Simulation summary

Compound  System  Theory  Smallest-magnitude principal value of the ¹³C hyperfine tensor [MHz]  Intermediate-magnitude principal value of the ¹³C hyperfine tensor [MHz]  Largest-magnitude principal value of the ¹³C hyperfine tensor [MHz]  Core-polarization contribution to the ¹³C isotropic hyperfine coupling constant [MHz]
4H-silicon carbide  B$_{\mathrm{Si}}$, 4H polytype, charge 0, spin 1/2, on the hexagonal site of Si, about Cs symmetry, nucleus: C with 4 Si at 1.88 to 1.89 Å, 2.96 Å from the atom with the most spin  HSE  6.96  7.24  20.4  -4.63